{"formula": "Si-N bond breaking by H2O (H₂SO₄-assisted, aqueous, Si3N4 cluster model Si(NHSiH₃)₂F-NHSiH₃)", "case": "3 extra explicit H2O, [preassociated etchant] = 1 M, associative mechanism", "xc": "ωB97M-V/C-PCM//B3LYP-D4", "remark": "this method missed its lab check; the change with temperature is unreliable; another of the molecules may react from a side branch more easily; ωB97M-V's Si-N barriers are far below those from measured etch rates", "per-bond log10 TST rate (rate in s⁻¹) for 1 M preassociated etchant at T = 80 °C": 3.7, "per-bond log10 TST rate (rate in s⁻¹) for 1 M preassociated etchant at T = 160 °C": 3.4}
{"formula": "low-cristobalite SiO₂ (101) facet terminated by single silanols at 4.9/nm²", "case": "Cl atom (in Cl3HW; bonded to W; Cl-W 2.32 Å; one of 2 alike) of the adsorbed product of the step O-WCl4* + AlHMe2 → O-WHCl3* + AlMe2Cl (earlier: WCl5 binds at O-H and loses Cl as HCl), adsorbate coverage of 0.61 per nm²", "xc": "HSE06 ΔSCF on r2SCAN+rVV10 geometries", "remark": "not checked against measurements; the product may have lower forms", "Cl 2p3/2 BE shift (reference: Cl attached to H in HCl vapor) [eV]": -3.22}